Simulation summary

| compound | space group | system | theory | remark | result |
|---|---|---|---|---|---|
| ordered Fe2Se1.5S1.5 | R32 | - | GGA-PBEsol | doubtful: the cell and its end members may not have kept one structure | energy of mixing from Fe2Se3 and Fe2S3 in the R-3c structure 16.13 meV/atom |
| MnRbP | P4/nmm | neutral Mn vacancy, supercell of 24 atoms | PBEsol+DMFT | - | largest lasting moment of a d shell in the paramagnet 2.746 μB; largest instantaneous moment of a d shell 3.084 μB |
| BiPd2Ca2 | P4/mbm | - | LDA (VWN) | - | density of states within about 0.2 eV of the Fermi level 0.422 states/eV per atom |
| MnCrTa4 | Amm2 | - | r²SCAN | - | density of states within about 0.4 eV of the Fermi level 0.868 states/eV per atom; energy of mixing from Cr5Mn and Ta5Mn in the Cmmm structure -20.77 meV/atom |
| Sr2SbBr | I41/amd | - | GGA-PBEsol | - | bulk modulus 28 GPa |
| Ga2Au2MgSr | P-3m1 | In substitutional on Mg, substituted fraction x = 1/9 | PET-OMAD-S (machine-learned potential) | - | substitution energy 0.92 eV |
| niobium(II) sulfide (NbS) | P-3m1 | Au substitutional on Nb, substituted fraction x = 1/18 | GGA-PBEsol | - | density of states within about 0.4 eV of the Fermi level 0.564 states/eV per atom |
| ordered Ga0.2Al0.8P0.8As0.2(100) surface | Imm2 | d_slab = 7.8 Å | mTASK | - | electron affinity 3.56 eV |
| ordered Mg0.125Cd0.125Zn0.75O | P3m1 | neutral Cd-on-Zn antisite defect (site 2 of 2), supercell of 32 atoms | DD-RSH-CAM | - | calculated widest gap near the Fermi level 3.697 eV; calculated gap between filled and empty levels 3.697 eV |
| Al2AgTe4 | P-42m | neutral native Te interstitial, 28-atom host supercell, chemical potentials taken from the elemental phases | r2SCAN+SOC | doubtful: it includes the strain energy of another functional's geometry | formation energy 0.87 eV |
| Ru2Ba3O7 | I4/mmm | neutral Ba vacancy (12-fold site), supercell of 24 atoms | r²SCAN | - | density of states within about 0.4 eV of the Fermi level 0.270 states/eV per atom; spin polarisation near the Fermi level -8.47 %; largest spin moment on one atom 1.444 μB |
| ruthenium oxide (RuO2) | P42/mnm | - | HSE06 | - | elastic constant C33 606.7 GPa; elastic constant C44 135.8 GPa; Poisson's ratio (Hill average) 0.318 |
| Hf2Se3(010) surface | C2/c | d_slab = 22.3 Å | r²SCAN | - | mean distance to the nearest neighbour 2.609 Å; distance between the film's outermost nuclei 20.99 Å; shortest distance between two atoms 2.469 Å |
| Ruddlesden–Popper Ti2Sr3O7 | - | Ni substitutional on Ti, substituted fraction x = 1/4 | rSCAN | doubtful: it includes the strain energy of another functional's geometry | substitution energy 8.11 eV |
| InIr4Y5 | P4/mmm | neutral Ir vacancy (8-fold site), supercell of 40 atoms | r²SCAN | - | density of states within about 0.4 eV of the Fermi level 0.472 states/eV per atom |
| Rh5BeMg2B2 | P4/mbm | Ga substitutional on B, substituted fraction x = 1/8 | r²SCAN | - | density of states within about 0.4 eV of the Fermi level 0.321 states/eV per atom |
| ordered In0.25Ga0.75Te0.25Se0.5S0.25 | Pm | - | PBEsol+D3(BJ) | doubtful: it includes the strain energy of another functional's geometry | energy of mixing from Ga4TeSe2S and In4TeSe2S in the P2/m structure 16.06 meV/atom |
| ZnAgNiLa2(001) surface | P21/m | d_slab = 6.9 Å | SG4 | doubtful: it includes the strain energy of another functional's geometry | surface energy 0.85 J/m² |
| Co3Mn(11-20) surface | P-6m2 | d_slab = 4.9 Å | GGA-PBEsol | doubtful: the cells may differ in a second way, such as a distortion that only some of them made, so their differences needn't come from the stated change | net magnetic moment 2.03 μB per atom |
| Zn5NiTi2 | I4/mmm | - | r²SCAN | without LO-TO splitting | highest zone-center phonon frequency 314 cm⁻¹ |
| InCo2Sc | P4/mmm | - | r²SCAN | - | density of states within about 0.4 eV of the Fermi level 0.438 states/eV per atom |
| CoPTe | P21/c | - | mBEEF | - | calculated band gap 0.15 eV |
| VRuGa | I4mm | (110) surface, 10.6 Å film | LDA | - | work function 4.94 eV |
| Rh3Pt | P63/mmc | (0001) surface, 4.4 Å film | HSE06 | - | calculated band gap 0.00 eV |